First-principles data

Task: estimate the PBEsol result for AgAlF₅K in Pmmm, #47 (remark: doubtful: the cell and its end members may not have kept one structure).
Answer: alloy formation enthalpy from the P4/mmm parent compounds K₂AlF₅ and Ag₂AlF₅ -0.415 meV/atom